Computed values

According to r²SCAN+rVV10, a surface Cu atom (bonded to 9 Cu, and to N of the adsorbate; 0.1 Å above the adsorbate-free surface's top heavy atom; one of 3 alike) beside adsorbed atomic N on bare Cu(111) (coverage 1.14 per nm²) has a shortest bond length Cu-Cu of 2.47 Å, a longest bond length Cu-Cu of 2.67 Å and a bond length Cu-N (to the adsorbate) of 1.82 Å.